Relaxed structures from a DFT study of B on Sb's site in BiSbTe3 (P2/m)

They can include metastable forms and reference structures, such as a clean host or a free molecule. Learned potentials proposed many of the starting structures, and made any amorphous part.

A periodic cell (BBi10Sb9Te30, charge -2), relaxed in r2SCAN+rVV10:
50
Lattice="-7.5259 8.6777 0.0044 5.0161 4.3389 10.3884 2.5098 8.6777 -10.3928" pbc="T T T"
Sb 1.127 10.828 -8.368
Bi -2.563 13.13 -8.265
Te 0.029 8.708 -6.762
Te 3.705 10.872 -6.661
Te 0.023 12.971 -6.693
Te -3.772 15.319 -6.516
Te -1.044 10.881 -3.806
Te 2.28 12.888 -3.79
Te -1.275 15.261 -3.751
Te -1.175 6.522 -3.694
Te -5.083 13.12 -3.649
Te 2.132 9.268 -3.288
B 1.027 11.236 -2.78
Bi -2.458 13.016 -2.066
Bi -2.374 8.689 -1.984
Sb -6.254 10.801 -2.02
Bi 4.964 13.005 -1.988
Sb 1.137 15.018 -2.04
Bi -2.623 17.498 -1.867
Sb 1.254 6.55 -1.834
Te 0.442 12.208 -0.767
Te 0.053 4.398 -0.028
Te -3.757 6.523 0.007
Te -3.767 10.885 0
Te -3.687 15.198 0.049
Te 3.687 15.206 0.018
Te 0.006 17.315 -0.041
Te -0.016 8.606 0.106
Te 3.83 10.923 0.139
Sb -1.168 6.545 1.894
Bi 2.531 4.356 2.017
Bi -5.09 8.714 2.032
Sb -1.265 10.761 2.044
Sb 6.184 10.887 2.032
Bi 1.996 13.181 1.966
Sb -0.828 14.74 1.954
Bi 2.645 8.73 2.146
Te -2.418 8.67 3.66
Te -2.356 12.949 3.706
Te 1.251 6.532 3.762
Te 5.111 8.842 3.767
Te 1.167 10.893 3.779
Te 1.204 15.316 3.944
Te 3.78 6.495 6.625
Te -0.116 8.653 6.719
Te -3.742 10.862 6.69
Te -0.026 13.037 6.749
Bi 2.467 8.661 8.36
Sb -1.306 10.766 8.459
Te 5.016 4.391 10.317

A periodic cell (BBi10Sb9Te30), relaxed in r2SCAN+rVV10:
50
Lattice="-7.5259 8.6777 0.0044 5.0161 4.3389 10.3884 2.5098 8.6777 -10.3928" pbc="T T T"
Sb 1.222 10.884 -8.34
Bi -2.51 13.044 -8.282
Te 0.096 8.668 -6.699
Te 0.07 12.973 -6.685
Te 3.718 10.859 -6.644
Te -3.776 15.229 -6.576
Te -1.222 6.482 -3.741
Te -5.077 13.062 -3.661
Te -1.247 15.244 -3.723
Te 2.285 8.943 -3.605
Te -0.946 10.84 -3.603
Te 2.273 12.712 -3.542
B 1.225 10.821 -3.257
Sb -6.262 10.821 -2.018
Bi 5.051 12.939 -1.973
Bi -2.51 17.452 -1.983
Sb 1.159 6.48 -1.939
Bi -2.405 8.624 -1.927
Bi -2.484 13.083 -1.948
Sb 1.134 15.17 -1.92
Te 0.032 17.324 -0.078
Te 0.02 4.369 -0.046
Te -3.748 6.508 -0.008
Te 3.759 6.521 -0.018
Te -3.752 10.85 0
Te 3.737 15.178 0.01
Te 0.023 8.67 0.069
Te 3.776 10.853 0.1
Te 0.013 13.01 0.067
Sb -1.164 6.609 1.903
Sb -1.206 15.104 1.911
Bi 2.5 4.346 2.018
Sb -1.25 10.84 2.004
Sb 6.194 10.877 1.988
Bi -5.03 8.677 2.063
Bi 2.47 13.045 2.058
Bi 2.549 8.717 2.176
Te -2.4 8.669 3.685
Te 5.121 8.719 3.735
Te -2.418 13 3.679
Te 1.21 6.474 3.781
Te 1.2 10.871 3.821
Te 1.173 15.201 3.768
Te 3.783 6.462 6.623
Te -3.682 10.854 6.631
Te -0.108 8.622 6.699
Te -0.007 13.053 6.718
Bi 2.466 8.612 8.342
Sb -1.222 10.861 8.378
Te -2.481 12.992 10.334

A periodic cell (BBi10Sb9Te30, charge -2), relaxed in r2SCAN+rVV10 with forces of up to 0.10 eV/Å left:
50
Lattice="-7.5259 8.6777 0.0044 5.0161 4.3389 10.3884 2.5098 8.6777 -10.3928" pbc="T T T"
Sb 1.299 10.851 -8.487
Bi -2.519 13.111 -8.299
Te 0.161 8.729 -6.709
Te 0.186 13.168 -6.729
Te 3.693 10.92 -6.623
Te -3.765 15.257 -6.543
Te -1.225 6.513 -3.768
Te 2.26 8.718 -3.69
Te -1.052 10.688 -3.717
Te -5.004 13.04 -3.689
Te -1.111 15.235 -3.725
Te 2.01 12.142 -3.05
B 0.911 10.18 -2.59
Sb 1.53 15.098 -2.269
Sb 1.245 6.469 -2.059
Bi 4.824 13.095 -2.084
Bi -2.496 8.648 -1.997
Sb -6.281 10.903 -1.98
Bi -2.331 13.019 -1.997
Bi -2.479 17.399 -1.996
Te 0.331 9.192 -0.545
Te -0.025 0.085 -0.009
Te 0.001 4.385 0.005
Te -3.769 6.555 0.028
Te -3.723 10.881 -0.002
Te -3.729 15.176 -0.042
Te 3.758 15.255 0.02
Te 0.036 17.354 -0.01
Te 3.882 10.873 0.099
Te 0.044 13.122 0.092
Sb 6.297 10.795 1.889
Sb -1.182 10.94 1.859
Sb -1.175 15.137 1.882
Bi 2.491 4.381 2.042
Bi 2.577 8.727 2.028
Sb -1.244 6.616 2.078
Bi -5.075 8.717 2.063
Bi 2.592 13.07 2.077
Te -2.374 12.97 3.634
Te -2.43 8.743 3.715
Te 5.088 8.745 3.672
Te 1.247 10.893 3.725
Te 1.214 6.515 3.824
Te 1.238 15.235 3.772
Te 3.836 6.552 6.652
Te -0.08 8.824 6.713
Te -3.758 10.926 6.66
Te -0.087 13.073 6.703
Bi 2.512 8.706 8.384
Sb -1.3 10.935 8.379

A periodic cell (BBi20Sb19Te60, charge -2), relaxed in r2SCAN+rVV10:
100
Lattice="10.0357 4.3389 -10.3972 -2.5098 13.0166 10.3928 12.5419 4.3389 10.384" pbc="T T T"
Te 7.648 4.357 -6.723
Te 11.247 6.509 -6.663
Te 6.506 6.568 -3.878
Te 9.866 8.514 -3.804
Te 13.86 6.511 -3.707
Te 9.701 4.887 -3.278
B 8.557 6.867 -2.818
Bi 5.119 4.394 -2.032
Sb 16.314 6.505 -1.971
Bi 12.501 8.63 -1.975
Sb 8.745 10.645 -2.025
Te 7.987 7.812 -0.794
Te 0.039 0.022 -0.037
Te 3.825 2.205 -0.019
Te 3.803 6.523 0.028
Te 15.04 8.693 -0.028
Te 11.238 10.828 0.03
Te 7.551 12.945 0.006
Te 11.305 15.178 0.018
Te 7.528 4.298 0.152
Te 11.36 6.548 0.155
Bi 2.495 4.348 2.009
Sb 13.75 6.561 1.999
Bi 2.534 8.705 2.013
Bi 9.522 8.794 1.986
Sb 6.692 10.375 1.995
Sb 13.755 10.784 2.042
Sb 21.352 10.832 1.956
Bi 17.537 13.014 1.994
Bi 10.064 17.358 2.035
Bi 10.064 4.351 2.094
Sb 6.273 6.467 2.13
Bi 17.561 8.646 2.088
Bi 10.022 13.044 2.058
Sb 6.278 15.09 2.051
Sb 13.797 15.185 2.055
Te 20.136 13.029 3.646
Te 5.087 4.334 3.7
Te 12.57 8.687 3.652
Te 16.241 10.862 3.738
Te 12.611 13.016 3.718
Te 5.116 13.067 3.725
Te 12.587 17.297 3.734
Te 1.212 6.522 3.751
Te 8.7 6.532 3.836
Te 16.336 6.514 3.806
Te 5.131 8.647 3.764
Te 8.713 15.233 3.771
Te 16.248 15.184 3.769
Te 8.766 10.948 3.953
Te 11.394 6.524 6.641
Te 18.878 15.177 6.611
Te 7.474 4.335 6.714
Te 3.787 6.472 6.67
Te -0.08 8.605 6.725
Te 7.477 8.687 6.714
Te 15.08 8.71 6.706
Te 3.842 10.826 6.656
Te 11.399 10.867 6.656
Te 15.034 13.021 6.715
Te 3.873 15.21 6.678
Te 11.35 15.247 6.711
Te 15.002 17.352 6.718
Te 7.464 13.117 6.752
Bi 2.531 13.018 8.348
Bi 17.671 12.982 8.342
Bi 10.059 13.078 8.345
Bi 10.082 4.342 8.362
Sb 6.241 6.511 8.419
Sb 13.831 6.481 8.406
Bi 2.478 8.634 8.388
Bi 10.065 8.689 8.373
Sb 6.273 10.846 8.41
Sb 13.857 10.857 8.381
Bi 17.583 17.334 8.392
Sb -1.276 10.738 8.453
Sb 13.829 15.2 8.45
Sb 6.21 15.297 8.514
Bi 9.996 17.486 8.519
Te 8.784 6.513 10.374
Te 5.029 8.704 10.357
Te 12.571 8.695 10.381
Te 8.8 10.862 10.407
Te 5.055 13.046 10.403
Te 12.583 13.038 10.428
Te 16.404 15.145 10.383
Te 12.563 17.363 10.382
Te 16.321 19.531 10.379
Te 8.805 15.209 10.465
Sb 3.85 15.212 12.335
Sb 11.32 10.855 12.377
Sb 11.354 15.211 12.398
Bi 7.544 13.02 12.457
Bi 15.153 17.373 12.502
Te 10.14 13.03 14.095
Te 10.153 17.393 14.122
Te 6.232 15.187 14.189
Te 13.786 15.199 14.169
Te 8.873 15.161 17.044
Te 12.499 17.33 17.112

A periodic cell (BBi20Sb19Te60), relaxed in r2SCAN+rVV10:
100
Lattice="10.0357 4.3389 -10.3972 -2.5098 13.0166 10.3928 12.5419 4.3389 10.384" pbc="T T T"
Te 7.596 4.355 -6.708
Te 11.234 6.508 -6.668
Te 6.604 6.515 -3.66
Te 13.875 6.506 -3.738
Te 9.82 8.405 -3.562
Te 9.829 4.622 -3.543
B 8.766 6.511 -3.27
Bi 5.098 4.307 -1.956
Sb 16.32 6.522 -2.013
Bi 12.543 8.599 -1.97
Sb 8.675 10.848 -1.881
Te 3.779 2.184 -0.024
Te 3.777 6.511 0.019
Te 15.028 8.683 -0.02
Te 11.281 10.842 0.039
Te 7.532 12.986 -0.026
Te 11.289 15.174 0
Te 7.546 4.366 0.076
Te 11.279 6.514 0.09
Te 7.541 8.652 0.079
Sb 13.716 6.513 1.93
Sb 6.318 10.74 1.935
Sb 21.35 10.864 1.949
Bi 2.497 4.343 2.034
Bi 2.478 8.665 2.049
Sb 13.803 10.851 2.004
Bi 10.015 13.006 2.048
Bi 17.535 13.023 2.001
Bi 10.041 17.337 2.049
Bi 10.034 4.335 2.094
Sb 6.272 6.505 2.054
Bi 10.027 8.681 2.103
Bi 17.538 8.666 2.059
Sb 6.255 15.198 2.065
Sb 13.772 15.192 2.07
Te 5.077 4.339 3.707
Te 5.069 8.679 3.713
Te 12.633 8.69 3.713
Te 5.084 13.047 3.716
Te 12.605 13.027 3.721
Te 20.128 13.024 3.654
Te 12.589 17.341 3.703
Te 1.156 6.486 3.771
Te 8.709 6.512 3.821
Te 16.252 6.534 3.79
Te 8.697 10.861 3.779
Te 16.251 10.863 3.752
Te 8.698 15.208 3.775
Te 16.24 15.188 3.765
Te 11.357 6.514 6.626
Te 3.814 10.819 6.626
Te 11.368 10.866 6.634
Te 7.457 4.336 6.696
Te 3.775 6.459 6.656
Te -0.102 8.619 6.731
Te 7.453 8.672 6.692
Te 15.05 8.696 6.718
Te 15.037 13.012 6.717
Te 7.434 13.059 6.73
Te 3.823 15.167 6.668
Te 11.309 15.229 6.661
Te 18.877 15.192 6.668
Te 14.969 17.354 6.676
Bi 2.497 12.983 8.348
Bi 17.538 17.384 8.338
Bi 10.053 4.351 8.362
Sb 6.229 6.519 8.393
Sb 13.789 6.513 8.383
Bi 2.492 8.649 8.361
Bi 10.045 8.688 8.352
Sb -1.267 10.84 8.381
Sb 6.253 10.839 8.375
Sb 13.814 10.857 8.376
Bi 10.029 13.043 8.362
Sb 13.758 15.18 8.382
Bi 10.052 17.434 8.449
Bi 17.618 13.063 8.454
Sb 6.161 15.181 8.498
Te 12.555 4.344 10.359
Te 8.765 6.511 10.37
Te 5.006 8.685 10.375
Te 12.546 8.68 10.378
Te 8.768 10.853 10.382
Te 5.023 13.044 10.367
Te 12.543 13.027 10.389
Te 8.772 15.2 10.418
Te 16.301 15.17 10.373
Te 12.532 17.355 10.375
Te 16.296 19.526 10.39
Sb 3.823 15.286 12.313
Sb 11.287 10.844 12.381
Bi 7.519 13.022 12.435
Sb 11.294 15.182 12.38
Bi 15.048 17.401 12.519
Te 10.097 13.015 14.089
Te 10.121 17.369 14.094
Te 6.19 15.184 14.161
Te 13.719 15.182 14.162
Te 8.842 15.187 17.01
Te 12.471 17.346 17.073

A periodic cell (BBi10Sb9Te30, charge -2), relaxed in r2SCAN+rVV10 with forces of up to 0.13 eV/Å left:
50
Lattice="-7.5259 8.6777 0.0044 5.0161 4.3389 10.3884 2.5098 8.6777 -10.3928" pbc="T T T"
Sb 1.232 10.903 -8.368
Bi -2.558 13.07 -8.305
Te 0.079 8.721 -6.665
Te 0.03 12.91 -6.667
Te -3.752 15.188 -6.607
Te 2.393 8.883 -3.878
Te 2.351 12.824 -3.807
Te -1.216 6.508 -3.737
Te -5.028 13 -3.684
Te -1.217 15.225 -3.749
Te -0.641 10.829 -3.332
B 1.626 10.833 -2.864
Sb 1.267 6.494 -2.056
Bi -2.625 17.435 -2.088
Sb -6.301 10.752 -1.969
Bi 4.853 12.9 -2.044
Bi -2.356 8.649 -1.886
Bi -2.416 13.043 -1.948
Sb 1.136 15.211 -1.93
Te 2.735 10.826 -0.813
Te -0.009 17.356 -0.074
Te 0.045 4.382 -0.048
Te -3.743 6.506 -0.009
Te -3.715 10.852 0.009
Te -3.754 15.213 -0.047
Te 3.787 15.16 -0.012
Te -0.001 8.568 0.121
Te -0.008 13.105 0.123
Sb -1.181 6.57 1.947
Sb 5.659 10.861 1.883
Sb -1.157 15.12 1.938
Bi 2.526 4.377 1.999
Bi -5.114 8.615 2.046
Sb -1.248 10.81 1.978
Bi 2.637 12.874 1.958
Bi 2.721 8.866 2.082
Te 1.252 2.197 3.723
Te 1.278 6.573 3.684
Te -2.393 8.679 3.667
Te -2.387 12.988 3.678
Te 1.256 15.107 3.672
Te 5.148 8.774 3.801
Te 1.262 10.871 3.791
Te -3.702 10.853 6.613
Te 3.785 6.438 6.658
Te -0.093 8.656 6.708
Te -0.01 13.037 6.739
Bi 2.492 8.621 8.35
Sb -1.267 10.867 8.411
Te -2.519 12.985 10.341

A periodic cell (BBi10Sb9Te30), relaxed in r2SCAN+rVV10 with forces of up to 0.10 eV/Å left:
50
Lattice="-7.5259 8.6777 0.0044 5.0161 4.3389 10.3884 2.5098 8.6777 -10.3928" pbc="T T T"
Sb 1.32 10.86 -8.496
Bi -2.51 13.087 -8.331
Te 0.222 13.142 -6.759
Te 0.102 8.707 -6.708
Te 3.713 10.88 -6.649
Te -3.732 15.213 -6.552
Te -1.23 6.514 -3.767
Te 2.277 8.84 -3.697
Te -1.01 10.792 -3.73
Te -5.084 13.047 -3.687
Te -1.229 15.205 -3.699
Te 2.093 12.356 -3.149
B 0.973 10.378 -2.609
Sb 1.212 6.586 -2.044
Bi -2.444 8.675 -2.033
Sb -6.304 10.828 -2.022
Bi 4.982 12.917 -1.951
Bi -2.502 12.995 -1.995
Bi -2.544 17.387 -1.987
Sb 1.146 15.051 -1.888
Te 0.369 9.319 -0.594
Te 0.009 4.368 -0.025
Te -3.725 6.536 -0.014
Te -7.518 8.678 -0.004
Te -3.774 10.839 -0.004
Te -3.76 15.182 -0.016
Te 3.76 15.186 0.014
Te 0.027 17.313 -0.034
Te 3.861 10.853 0.145
Te -0.03 13.095 0.105
Sb -1.212 15.155 1.918
Bi 2.498 4.335 1.998
Sb -1.17 6.548 2.003
Sb -1.251 10.851 2.017
Sb 6.215 10.872 2.02
Bi -5.028 8.678 2.073
Bi 2.524 8.702 2.099
Bi 2.508 13.071 2.06
Te -2.404 8.671 3.714
Te 5.035 8.739 3.73
Te -2.403 12.958 3.659
Te 1.228 6.465 3.812
Te 1.195 10.865 3.776
Te 1.23 15.243 3.769
Te 3.763 6.457 6.635
Te -0.095 8.652 6.713
Te -3.717 10.832 6.655
Te -0.068 13.039 6.684
Bi 2.492 8.649 8.348
Sb -1.223 10.813 8.34

A periodic cell (BBi10Sb9Te30), relaxed in r2SCAN+rVV10 with forces of up to 0.13 eV/Å left:
50
Lattice="-7.5259 8.6777 0.0044 5.0161 4.3389 10.3884 2.5098 8.6777 -10.3928" pbc="T T T"
Bi -2.493 13.026 -8.357
Sb 1.242 10.888 -8.346
Te 0.08 8.647 -6.72
Te 3.694 10.859 -6.616
Te 0.028 12.916 -6.641
Te -3.838 15.254 -6.577
Te -1.344 10.763 -3.959
Te -1.169 6.516 -3.756
Te -1.223 15.19 -3.809
Te -5.127 13.088 -3.67
Te 2.46 12.822 -3.419
Te 1.973 9.436 -3.074
Bi -2.5 8.714 -2.163
Bi -2.429 12.896 -2.243
Bi 5.207 13.088 -2.053
Sb -6.224 10.906 -2.032
Sb 1.235 15.121 -1.957
Bi -2.6 17.374 -2.038
Sb 1.23 6.678 -1.802
B 2.019 11.327 -1.723
Te 0.338 12.375 -0.5
Te 3.699 10.951 -0.137
Te 0.001 4.364 -0.026
Te -3.805 6.487 0.015
Te -7.477 8.674 0.026
Te -3.751 10.857 -0.013
Te -3.763 15.168 0
Te 3.735 15.206 0.011
Te -0.07 17.306 -0.005
Te -0.128 8.59 0.104
Sb -1.225 6.535 1.936
Bi 2.509 4.338 1.999
Bi 2.495 8.644 1.967
Bi -4.983 8.746 2.019
Sb -1.227 10.849 2.042
Sb 6.411 10.923 1.983
Bi 2.454 13.038 2.048
Sb -1.236 15.231 2.06
Te 5.122 8.633 3.649
Te 1.204 6.504 3.734
Te -2.387 8.692 3.687
Te -2.454 12.96 3.717
Te 1.226 10.822 3.765
Te 1.148 15.181 3.816
Te 3.832 6.558 6.578
Te -3.731 10.835 6.637
Te -0.114 8.642 6.72
Te -0.154 12.99 6.705
Bi 2.51 8.699 8.34
Sb -1.277 10.816 8.424

A periodic cell (BBi10Sb9Te30), relaxed in r2SCAN+rVV10:
50
Lattice="-7.5259 8.6777 0.0044 5.0161 4.3389 10.3884 2.5098 8.6777 -10.3928" pbc="T T T"
Bi -2.493 12.977 -8.422
Sb 1.227 10.884 -8.328
Te 0.054 8.692 -6.688
Te 3.726 10.87 -6.655
Te -0.013 12.882 -6.65
Te -3.828 15.174 -6.627
Te -1.232 15.197 -3.753
Te -1.216 6.521 -3.736
Te 2.385 8.93 -3.735
Te 2.39 12.794 -3.694
Te -5.072 13.034 -3.65
Te -0.528 10.839 -3.192
B 1.733 10.846 -2.647
Bi 4.997 12.945 -2.092
Bi -2.575 17.41 -2.068
Sb 1.224 6.51 -1.969
Sb -6.269 10.802 -1.979
Bi -2.425 13.048 -1.978
Sb 1.195 15.162 -1.951
Bi -2.387 8.655 -1.929
Te 2.957 10.839 -0.611
Te -0.006 17.341 -0.09
Te 0.014 4.393 -0.034
Te -3.749 6.519 0.004
Te 3.764 6.522 -0.033
Te -3.767 10.856 0.021
Te 3.759 15.175 -0.012
Te -0.052 8.59 0.15
Te -0.063 13.079 0.127
Sb -1.23 15.128 1.943
Bi 2.484 4.367 1.999
Sb -1.218 6.573 1.959
Bi -5.034 8.719 1.988
Sb -1.271 10.85 2.02
Bi 2.446 13.006 1.986
Bi 2.543 8.734 2.065
Sb 6.303 10.848 2.167
Te 1.239 6.56 3.74
Te -2.447 8.676 3.705
Te -2.432 13.019 3.692
Te 1.218 15.142 3.708
Te 5.098 8.734 3.778
Te 1.195 10.857 3.781
Te 3.796 6.482 6.629
Te -3.679 10.847 6.619
Te -0.109 8.628 6.711
Te -0.011 13.064 6.732
Bi 2.492 8.643 8.324
Sb -1.261 10.868 8.428
Te -2.512 12.985 10.341

A periodic cell (BBi10Sb9Te30), relaxed in HSE06:
50
Lattice="-7.5259 8.6777 0.0044 5.0161 4.3389 10.3884 2.5098 8.6777 -10.3928" pbc="T T T"
Sb 1.213 10.884 -8.337
Bi -2.493 13.047 -8.283
Te 0.103 8.671 -6.735
Te 3.705 10.856 -6.672
Te 0.069 12.944 -6.704
Te -3.76 15.224 -6.612
Te -1.218 6.471 -3.7
Te -1.246 15.244 -3.683
Te 2.291 8.95 -3.584
Te -0.932 10.836 -3.575
Te -5.083 13.053 -3.628
Te 2.269 12.703 -3.515
B 1.228 10.816 -3.249
Sb -6.264 10.805 -2.017
Bi 5.053 12.935 -1.96
Bi -2.504 17.455 -1.977
Sb 1.151 6.451 -1.934
Bi -2.405 8.617 -1.922
Bi -2.498 13.088 -1.935
Sb 1.125 15.191 -1.915
Te 0.029 17.314 -0.086
Te 0.026 4.382 -0.046
Te -3.743 6.514 -0.013
Te -3.749 10.85 -0.001
Te -3.758 15.187 -0.017
Te 3.736 15.172 0.008
Te 0 8.64 0.078
Te 3.81 10.858 0.106
Te 0 13.053 0.084
Sb -1.161 6.629 1.89
Sb -1.207 15.095 1.902
Bi 2.499 4.341 2.009
Sb -1.261 10.845 2.008
Sb 6.179 10.878 1.986
Bi 2.473 13.049 2.048
Bi -5.036 8.678 2.058
Bi 2.561 8.728 2.168
Te -2.409 12.997 3.649
Te 1.221 6.501 3.725
Te -2.395 8.681 3.654
Te 5.119 8.74 3.711
Te 1.166 15.199 3.716
Te 1.192 10.866 3.786
Te 3.789 6.457 6.664
Te -0.106 8.64 6.726
Te -3.675 10.858 6.67
Te -0.024 13.046 6.745
Bi 2.457 8.603 8.351
Sb -1.225 10.863 8.385
Te -2.483 12.989 10.321

A periodic cell (BBi10Sb9Te30, charge -2), relaxed in HSE06:
50
Lattice="-7.5259 8.6777 0.0044 5.0161 4.3389 10.3884 2.5098 8.6777 -10.3928" pbc="T T T"
Sb 1.11 10.829 -8.363
Bi -2.543 13.131 -8.28
Te 0.042 8.706 -6.808
Te 3.706 10.89 -6.698
Te 0.017 12.93 -6.706
Te -3.733 15.291 -6.561
Te -1.027 10.889 -3.774
Te 2.277 12.885 -3.779
Te -1.258 15.237 -3.724
Te -1.228 19.543 -3.651
Te -1.178 6.504 -3.645
Te -5.075 13.115 -3.625
Te 2.136 9.288 -3.221
B 1.029 11.249 -2.757
Bi -2.457 13.008 -2.07
Sb 1.136 14.988 -2.061
Bi -2.381 8.687 -1.986
Sb -6.249 10.778 -2.019
Bi 4.97 13.013 -1.976
Sb 1.251 6.517 -1.821
Bi -2.631 17.51 -1.845
Te 0.444 12.202 -0.765
Te 0.016 17.322 -0.057
Te 0.067 4.43 -0.025
Te -3.751 6.532 0.008
Te -3.776 10.885 -0.005
Te -3.709 15.208 0.034
Te 3.702 15.196 0.022
Te -0.033 8.598 0.098
Te 3.848 10.927 0.134
Sb -1.162 6.563 1.874
Bi 2.537 4.357 1.996
Bi -5.101 8.721 2.028
Sb -1.274 10.761 2.04
Sb 6.169 10.895 2.02
Bi 1.944 13.199 1.964
Sb -0.813 14.737 1.978
Bi 2.647 8.735 2.134
Te -2.411 8.69 3.624
Te 1.258 6.55 3.711
Te 1.143 10.895 3.737
Te -2.328 12.94 3.676
Te 5.087 8.888 3.757
Te 1.202 15.325 3.932
Te 3.784 6.495 6.666
Te -0.122 8.641 6.753
Te -0.036 13.048 6.771
Bi 2.447 8.65 8.376
Sb -1.316 10.738 8.475
Te 5.019 4.387 10.304

A periodic cell (BBi10Sb9Te30), relaxed in DD-RSH-CAM:
50
Lattice="-7.5259 8.6777 0.0044 5.0161 4.3389 10.3884 2.5098 8.6777 -10.3928" pbc="T T T"
Sb 1.224 10.886 -8.335
Bi -2.505 13.047 -8.275
Te 0.097 8.668 -6.724
Te 0.07 12.969 -6.704
Te 3.717 10.852 -6.648
Te -3.771 15.232 -6.591
Te -1.228 6.479 -3.725
Te -1.258 15.238 -3.706
Te 2.292 8.951 -3.605
Te -0.943 10.842 -3.603
Te -5.072 13.068 -3.644
Te 2.268 12.703 -3.538
B 1.221 10.816 -3.258
Sb -6.264 10.818 -2.023
Bi 5.046 12.934 -1.972
Bi -2.502 17.455 -1.982
Sb 1.153 6.473 -1.94
Bi -2.405 8.623 -1.93
Bi -2.486 13.079 -1.944
Sb 1.129 15.177 -1.925
Te 0.032 17.318 -0.076
Te 0.022 4.373 -0.046
Te -3.747 6.508 -0.011
Te -3.751 10.849 0
Te -3.761 15.193 -0.012
Te 3.737 15.179 0.01
Te 0.011 8.653 0.081
Te 3.797 10.855 0.108
Te 0.003 13.043 0.088
Sb -1.164 6.611 1.903
Sb -1.209 15.106 1.914
Bi 2.499 4.342 2.024
Sb -1.251 10.842 2.009
Sb 6.19 10.875 1.994
Bi -5.03 8.681 2.066
Bi 2.473 13.043 2.061
Bi 2.557 8.726 2.177
Te 1.224 6.498 3.749
Te -2.394 8.668 3.674
Te 5.129 8.71 3.718
Te -2.411 12.998 3.66
Te 1.169 15.198 3.736
Te 1.198 10.863 3.816
Te 3.775 6.452 6.643
Te -3.684 10.865 6.646
Te -0.103 8.636 6.711
Te -0.016 13.05 6.73
Bi 2.466 8.608 8.34
Sb -1.229 10.857 8.38
Te -2.485 12.988 10.327

A periodic cell (BBi10Sb9Te30, charge -2), relaxed in DD-RSH-CAM:
50
Lattice="-7.5259 8.6777 0.0044 5.0161 4.3389 10.3884 2.5098 8.6777 -10.3928" pbc="T T T"
Sb 1.128 10.832 -8.361
Bi -2.556 13.127 -8.265
Te 0.022 8.708 -6.795
Te 3.714 10.889 -6.675
Te 0.014 12.947 -6.69
Te -3.745 15.296 -6.537
Te -1.034 10.896 -3.803
Te 2.273 12.881 -3.798
Te -1.28 15.242 -3.753
Te -1.17 6.503 -3.679
Te -5.072 13.125 -3.647
Te 2.136 9.281 -3.245
B 1.025 11.244 -2.772
Bi -2.455 13.01 -2.068
Sb 1.133 15 -2.052
Bi -2.373 8.691 -1.995
Sb -6.256 10.8 -2.022
Bi 4.959 13.008 -1.989
Bi -2.62 17.494 -1.863
Sb 1.25 6.539 -1.833
Te 0.443 12.197 -0.763
Te 0.059 4.411 -0.026
Te -3.757 6.526 0.005
Te -3.769 10.888 0.003
Te -3.698 15.201 0.042
Te 3.693 15.209 0.022
Te 0.014 17.316 -0.046
Te -0.018 8.621 0.104
Te 3.824 10.927 0.135
Sb -1.167 6.546 1.89
Bi 2.534 4.359 2.016
Bi -5.093 8.72 2.04
Sb -1.263 10.766 2.046
Sb 6.181 10.888 2.033
Bi 1.978 13.183 1.971
Sb -0.834 14.754 1.967
Bi 2.646 8.736 2.146
Te -2.41 8.671 3.639
Te 1.262 6.546 3.736
Te -2.34 12.942 3.69
Te 5.109 8.85 3.77
Te 1.161 10.89 3.77
Te 1.201 15.314 3.942
Te 3.775 6.489 6.642
Te -0.117 8.651 6.741
Te -3.752 10.869 6.717
Te -0.034 13.043 6.759
Bi 2.464 8.656 8.36
Sb -1.313 10.757 8.461
Te 5.013 4.387 10.314
